crystal & space group & case & method & result & experiment \\
\hline
ScPd₂Si & Pnma & - & r2SCAN & E_f -0.95 eV/atom & - \\
zirconium(III) nitride (ZrN) & P6₃/mmc & - & r2SCAN & G 160 GPa; E 396 GPa & ZrN (NaCl type, Fm-3m): shear modulus 159 GPa; ZrN (fcc, Fm-3m): Young's modulus 510 GPa \\
LaY₂Ga₄ & Immm & - & r2SCAN & magnetic moment per atom 0.00 μB/atom & - \\
Cd₃Ga₂Te₆ (100) surface & C2 & - & r2SCAN+rVV10 & surface formation energy 0.43 J m-2 & - \\
VIr₂ (118) surface & I4₁/amd & - & r2SCAN & surface formation energy 2.85 J m-2 & - \\
zincospiroffite (Zn₂Te₃O₈) & - & (112) surface plane & r2SCAN & surface formation energy 0.44 J m-2 & - \\
MgIrO₄ & Cmmm & - & r2SCAN & maximum atomic magnetic moment μ_max 0.36 Bohr magnetons; magnetic polarization J 0.18 T; Fermi-level spin polarization magnitude 100 %; energy change from FM to the most stable non-FM ordering 14 meV per magnetic atom & - \\
RbCeTe₂ & R3̄m & face: (0 0 1) & r2SCAN+rVV10, with faces that a learned potential relaxed and DFT didn't & energy of formation of a 5 nm nanocrystal based on surface slabs optimised with an ML potential instead of DFT -1.533 eV/atom & - \\
half-Heusler TiRhSn & - & - & r2SCAN & E_f -0.64 eV/atom & - \\
Bi16HfO19(SO3)7 & P1 & (100) surface & r2SCAN & surface formation energy 0.46 J m-2 & - \\
Ti5Si3 & P63/mcm & interstitial He & r2SCAN & binding energy of a single interstitial He atom -2.22 eV; relaxation volume of one He interstitial 4.7 Å3; change in total magnetization of the cell upon insertion of one He atom 0.00 Bohr magnetons & - \\
CaSnSe₂ (100) surface & I4₁/amd & - & r2SCAN+rVV10 & surface formation energy 0.39 J m-2 & - \\
pyrochlore yttrium hafnate & - & - & r2SCAN & mass per unit volume 7.51 g/cm3; energy relative to competing phases 34 meV/atom; cohesive energy Ec 7.55 eV/atom & - \\
calcite-type indium(III) borate & - & - & r2SCAN, quasi-harmonic to first order & axial thermal expansivity (1/c)(dc/dT) at room temperature from the r2SCAN meta-GGA 12.3 10⁻⁶/K & - \\
LaSnO (100) surface & P4/nmm & - & r2SCAN+rVV10 & electron work function 2.73 eV & - \\
rubidium ferrate(VI) (Rb₂FeO₄) & Pnma & - & r2SCAN & maximum atomic magnetic moment μ_max 1.28 Bohr magnetons; magnetic polarization J 0.00 T; energy change from FM to the most stable non-FM ordering -1 meV per magnetic atom & - \\